DFT results

| formula | space group | system | method | remark | result | lab value |
|---|---|---|---|---|---|---|
| silicon phosphide | R3m | - | LDA | doubtful: it includes the strain energy of another functional's geometry | energy relative to the R-3m structure -1.77 meV/atom | - |
| K₂MgCdAs₂ | P4̄m2 | - | PBEsol+D3(BJ) | - | electron effective mass 0.11 electron masses | - |
| MgAs₂O₆ | C2/m | - | GGA-PBEsol | without LO-TO splitting | highest zone-center phonon 938 cm⁻¹ | - |
| Be₂Cd₂Se₃S | Cm | - | GGA-PBEsol | - | static dielectric constant 10.0 | - |
| SrAg₅ | P6/mmm | (112̄0) biaxial strain, ε = +3% | HSE06 | - | lowest optical phonon at the zone centre (negative if imaginary) 43.01 cm⁻¹ | - |
| CsRbK₂OI₂ | I4mm | - | r²SCAN | - | formation energy -1.59 eV per atom | - |
| Mg4SiGeO8 | P3m1 | - | r²SCAN | - | electron effective mass 0.44 electron masses | - |
| Sc₃TiBi₂P₂ | P3m1 | - | WC | doubtful: it includes the strain energy of another functional's geometry | formation energy -1.05 eV per atom | - |
| SnPtS₄ | P3̄m1 | uniaxial [11̄00] strain of +4.5%, laterally clamped | SCAN0 | - | calculated band gap 2.19 eV | - |
| Mg₂La₃ScZr₂O₂ | Fmmm | - | MACE-MPA-0 (machine-learned potential) | - | shear modulus (Hill average) 36.65 GPa; Young's modulus (Hill average) 94.63 GPa; highest zone-centre vibration of the computed cell 333.6 cm⁻¹; Poisson's ratio (Hill average) 0.291; longitudinal speed of sound in a polycrystal 4.817 km/s; transverse speed of sound in a polycrystal 2.616 km/s | - |
| cinnabar-type mercuric selenide | - | - | PET-MAD-S 1.6+D3(BJ) (machine-learned potential) | - | formation energy -0.26 eV per atom | HgSe (sphalerite, F-43m): formation enthalpy -58.6 kJ/mol |
| AlClBrI | P21/m | - | rVV10 | doubtful | hole mass (harmonic mean over directions) 2.739 m_e | - |
| CsK₂Cl₃ | P3̄m1 | lattice fixed to that of CsK₂Br₃ | N12 | - | lowest optical phonon at the zone centre (negative if imaginary) 23.83 cm⁻¹ | - |
| Rb₂BaSrI₆ | R3 | - | r²SCAN | - | mean electronic relative permittivity 2.872; long-wavelength refractive index (mean over directions) 1.695; birefringence (extraordinary less ordinary index) -0.005 | - |
| Sc2CAs | P63/mmc | - | rev-vdW-DF2 | - | formation energy -0.95 eV per atom | - |
| CsRb3Na2P2 | P3m1 | - | GGA-PBEsol | - | bulk modulus 14 GPa | - |